Computed values

We ran r²SCAN+rVV10 on the (021) surface of PaOI3 in Cmcm and found that its surface energy per unit area is 0.15 J/m2. We ran r²SCAN on the TaMnSb(331) surface in F-43m, cubic and found that its surface energy per unit area is 1.74 J/m2. We ran r²SCAN on the Ba7V4O17(01-12) surface in R-3m, rhombohedral and found that its surface energy per unit area is 0.49 J/m2. When the (010) surface of YPb2Sn in Cmcm is calculated with r²SCAN, the surface energy per unit area is 0.40 J/m2. We ran r²SCAN+rVV10 on the BaHf2SnS6(001) surface in P21/m, monoclinic and found that its surface energy per unit area is 0.42 J/m2. We ran r²SCAN on the Zr2Sn(11-20) surface in P-62m, hexagonal and found that its surface energy per unit area is 1.76 J/m2. We ran r²SCAN on the Na12Li3CuMg4Mo12O48(01-12) surface in R-3, rhombohedral (remark: may be polar) and found that its surface energy per unit area is 0.64 J/m2. We ran r²SCAN on the LuBi2Cu3O3Se3(100) surface in Pmmn, orthorhombic and found that its surface energy per unit area is 0.54 J/m2. When the Ca3Ge2S2(10-14) surface in R-3m, rhombohedral is calculated with r²SCAN (remark: may be polar), the surface energy per unit area is 0.69 J/m2. When the ThMn2B2C(114) surface in I4/mmm, tetragonal is calculated with r²SCAN, the surface energy per unit area is 1.93 J/m2. We ran r²SCAN on the (031) surface of Na2Pt8P in Amm2 and found that its surface energy per unit area is 1.31 J/m2. We ran r²SCAN on the SrHfP2(10-14) surface in R-3m, rhombohedral and found that its surface energy per unit area is 0.63 J/m2. We ran r²SCAN+rVV10 on the (12-30) surface of AcI3 in P63/m and found that its surface energy per unit area is 0.20 J/m2. We ran r²SCAN on the TiAl2(110) surface in Immm, orthorhombic and found that its surface energy per unit area is 1.14 J/m2. When the LiGdHg16Be2Se20(210) surface in P-4, tetragonal is calculated with r²SCAN, the surface energy per unit area is 0.24 J/m2. When the Sc4AlN3(109) surface in Pmmn, orthorhombic is calculated with r²SCAN, the surface energy per unit area is 1.33 J/m2. We ran r²SCAN on the Cs3SnTe3(100) surface in C2/c, monoclinic and found that its surface energy per unit area is 0.19 J/m2. We ran r²SCAN+rVV10 on the RbY2Te3(10-10) surface in P63/mmc, hexagonal and found that its surface energy per unit area is 0.54 J/m2. We ran r²SCAN on the (100) surface of BeAl2O4 in Fd-3m and found that its surface energy per unit area is 1.69 J/m2. When the NiPt(0001) surface in P63/mmc, hexagonal is calculated with r²SCAN, the surface energy per unit area is 1.68 J/m2. We ran r²SCAN on the PbGe2O6(11-21) surface in P-31m, trigonal and found that its surface energy per unit area is 1.40 J/m2. We ran r²SCAN on the Fe22GaB6(111) surface in F-43m, cubic and found that its surface energy per unit area is 2.37 J/m2. When the Ag8Ru8O27(001) surface in Pm, monoclinic is calculated with r²SCAN (remark: perhaps lowered by a distortion), the surface energy per unit area is 0.79 J/m2. When the Li4MgZn3N4(110) surface in P-43m, cubic is calculated with r²SCAN, the surface energy per unit area is 1.26 J/m2.